{"compound": "CoSi2", "space_group": "Fm-3m", "system": "free-standing 0.82 nm thick (111) film, 8 atomic layers, both faces Si-terminated and cut 1.53 Å above the next Si layer", "method": "PBEsol on rescaled r²SCAN geometries", "N(EF) [states/(eV atom)]": 0.315}
{"compound": "gaseous triisopropylgallium (Ga(iPr)3)", "system": "Ga atom (bonded to 3 C), isolated, in vacuum", "method": "r²SCAN ΔSCF on r²SCAN+rVV10 geometries", "remark": "its lab check passed, but lacked some of these elements; its calibration, in a metal, may not carry over", "Ga 2p3/2 BE (vs. E_vac, one-point calibration to experiment) [eV]": 1122.53}
{"compound": "amorphous Si3N4 surface with 4.3 NH2 nm⁻² and 4.3 NH nm⁻²", "system": "reaction [C2H3O2]* + Ru(dmpd)2 → dmpd* + [C2H3O2]Ru(dmpd) (Ru(dmpd)2 = bis(2,4-dimethylpentadienyl)ruthenium) at a full inhibitor layer of acetic acid (bound by AcOH + NH2* → C2H3O2* + NH3; 4.3 per nm²), less one molecule per cell,, 1.16 nm² of surface per supercell", "method": "ωB97M-V//r²SCAN+rVV10", "remark": "not checked against measurements; from a constrained structure, not a true saddle; its edge-sharing tetrahedra may be unusually reactive; one patch of a glass that a learned potential made; the slab has a lower form", "transition-state energy referenced to the reactants at infinite separation [eV]": 3.62, "reaction barrier from the adsorbed state [eV]": 4.68}
{"compound": "bare W(110) versus β-Si3N4(0001) with 6.0 OH and 6.0 NH per nm²", "system": "initial uptake of tetrakis(dimethylamido)hafnium after the inhibitor acetic acid (100 Pa; a full layer wherever it stays), precursor at 10 Pa", "method": "transition-state theory on r²SCAN+rVV10 (no better than guessing on published processes)", "remark": "this method missed its lab check on sticking probabilities; first steps on ideal surfaces, not a film's selectivity; the slab has a lower form; this approach missed its lab check on selectivity; uptake on W(110) is rough", "base-10 logarithm of the W(110)-to-hydroxylated-Si3N4 uptake rate ratio at 150 °C": -33.7, "base-10 logarithm of the W(110)-to-hydroxylated-Si3N4 uptake rate ratio at 250 °C": -29.3, "base-10 logarithm of the W(110)-to-hydroxylated-Si3N4 uptake rate ratio at 350 °C": -26.2}
{"compound": "the aqueous cleavage of the Si-O bond of Si(OSiH3)2F-OSiH3 (a cluster model of SiO2) by HF2⁻ with NH4⁺", "system": "3 further explicit waters, etchant at 1 mol/L, its parts already together, associative path", "method": "ωB97M-V/SMD//B3LYP-D4", "remark": "this method missed its lab check; the change with temperature is unreliable", "largest free energy barrier at 80 °C measured from the reactants or any preceding minimum [kJ/mol]": 65.5, "log10 of the Eyring rate constant per bond (s⁻¹) at 80 °C and 1 M preassociated etchant": 3.2}
{"compound": "Ir self-diffusion in bulk fcc Ir", "method": "GGA-PBEsol", "remark": "the same calculation in r2SCAN missed its lab check", "migration barrier of the Ir vacancy [eV]": 2.80, "migration barrier of the Ir self-interstitial [eV]": 0.12}
{"compound": "OH-terminated m-HfO2(-111) (terminal OH: 2.3 nm⁻², bridging OH: 2.3 nm⁻²)", "system": "surface O atom (bonded to Hf, and to Si of the adsorbate; accepting an H bond from O; level with the adsorbate-free surface's top heavy atom) beside the adsorbed product of the step O-H* + Si(nPr)(OMe)3 → O-Si(nPr)(OMe)2* + MeOH, coverage = 0.76/nm2", "method": "PBEsol ΔSCF on r²SCAN+rVV10 geometries", "remark": "its lab check passed, but had no case like this; the product may have lower forms", "oxygen 1s ionisation energy referred to the adsorbate-free surface's vacuum level after calibration against a single measured line [eV]": 535.21, "O 1s core-level shift with respect to the substrate line [eV]": -0.14}
{"compound": "α-Al2O3", "space_group": "#167", "system": "Si_Al-O_i, minimum-energy configuration at every charge state", "method": "DD-r²SCAN", "remark": "not checked against measurements", "relaxation volume in charge state +1 with the Fermi level at the valence band maximum [Å3]": 7.3, "relaxation volume of the defect with charge +1, electron chemical potential at the CBM [Å3]": 15.4, "gradient of formation energy against tensile biaxial strain, (001) plane, charge +1, p-type limit (EF at VBM) [meV/%]": -172, "rate of change of the formation energy with uniaxial-stress tensile strain along [100], q = +1, Fermi energy at the valence band edge, lowest value over orientations [meV/%]": -140, "upper limit over orientations of the formation energy vs. tensile strain slope, uniaxial stress along [100], charge +1, Fermi energy at the valence band edge [meV/%]": 10}
{"compound": "clean (110)-oriented NiAl surface", "system": "Mg atom (bonded to 5 C, and to 2 Ni and Al of the surface) of intact adsorbed MgCp2, coverage = 1.08/nm2", "method": "r²SCAN on r²SCAN+rVV10 geometries", "remark": "partly dissociated, with a bond stretched by over 18%", "ground-state q_Bader(Mg) [e]": 1.58, "Bader charge of Mg with the core hole (hole charge included) [e]": 1.27, "adsorbate's uptake of Bader electrons in response to core ionisation (overstates the charge transfer)": 1.22}
{"compound": "SeZn", "system": "F_i defect", "method": "HSE", "remark": "a lower state may be missing; this method missed its lab check", "highest stable charge state [e]": 1, "lowest stable defect charge state [e]": -1}
{"compound": "Ti at the Σ9 symmetric tilt boundary with GB plane (114) and tilt axis [1-10] in bcc Mo", "system": "on a Mo site at a distance of 1.9 Å from the grain boundary plane, 1 solute atom per 0.84 nm² of boundary", "method": "r²SCAN", "remark": "this method missed its lab check", "ΔE_seg (bulk Mo substitutional reference, negative = exothermic segregation) [eV]": 0.24}
{"compound": "4L-MoS2 in the AbA/CaC/BcB/CbC configuration", "system": "atomic planes listed from the bottom, A/B/C for anions and a/b/c for cations", "method": "optB86b-vdW", "remark": "not checked against measurements", "lattice constant a (taken from the isolated layer and kept fixed) [Å]": 3.161, "interlayer binding energy Eb per interface [meV/Å^2]": 25.26, "Δφ (electrostatic potential in vacuum, above minus below) [mV]": 118.5, "out-of-plane 2D polarization (positive upward) [pC/m]": 1.049}